DFT results

| Compound | Space group | Method | Remark | E_f [eV atom⁻¹] |
|---|---|---|---|---|
| Hg2Ge | Fm-3m | DFT-PBEsol | - | 0.2 |
| YRuBi | F-43m | vdW-DF2 | - | -0.3 |
| Fe2RuPb | Fm-3m | DFT-PBEsol | - | 0.5 |
| TaVSe5 | Pmc21 | DFT (LDA) | doubtful: it includes the strain energy of another functional's geometry | -0.3 |
| Ni3MgO4 | Pm-3n | DFT (r2SCAN) | - | -1.5 |
| NbZr3O8 | R-3m | DFT-PBE | doubtful: it includes the strain energy of another functional's geometry | -3.1 |
| ordered Ni2Ge0.75Si0.25 | P-6m2 | DFT (LDA) | doubtful: it includes the strain energy of another functional's geometry | -0.4 |
| Mn3SnAs | R-3m | DFT (r2SCAN) | not the ground state; doubtful: it includes the strain energy of another functional's geometry | 0.2 |
| SiGe5 | P21 | WC | doubtful: it includes the strain energy of another functional's geometry | 0.1 |
| BiTaSe4 | Cm | PET-OMat-S (machine-learned potential) | - | -0.4 |
| barium aluminum niobate | Fm-3m | AM05 | - | -3.2 |
| Ba3FeN3 | P63/m | DFT-PBEsol | - | -0.7 |
| CoFe | P-6m2 | MACE-MPA-0 (machine-learned potential) | - | 0.1 |
| NaSbOSe | R3m | WC | - | -0.9 |
| WCu | R-3m | SevenNet-l3i5 (machine-learned potential) | - | 0.5 |
| PdNi6AuIn4 | Pmm2 | PET-OMat-S (machine-learned potential) | - | -0.1 |